## amorphous-phase InGaZnO₄, Zn atom (bonded to 4 O; 2.57 Å from the defect) at interstitial H (charge -1; as a hydroxyl; nearest metals Zn at 2.3 Å, Zn at 2.5 Å, Zn at 2.6 Å, In at 2.7 Å and Ga at 3.3 Å)
HSE06 on r²SCAN geometries results
remark: such values missed their lab check; a learned potential made the glass; it may ionize in a larger cell; metals trap two of the electrons, and in HSE06 such forms are almost never as stable as charge +1
⁶⁷Zn quadrupolar coupling constant C_Q: -18.7 MHz